Simulation summary

When BaPbZr2O6 [P4/mmm] (under uniaxial strain of -3% in the [110] direction) is calculated with PBE, the average electron effective mass is 0.46 m_0.